AlB2-type LuB2 in P6/mmm, -1.5% biaxial strain in the (0001) plane / LDA / N(E) within ~0.2 eV of E_F: 0.306 states/eV per atom / average band velocity magnitude at E_F: 6.757 10⁵ m/s
Nb2W2Mo3 in R3m / BLYP / N(E) within ~0.2 eV of E_F: 0.820 states/eV per atom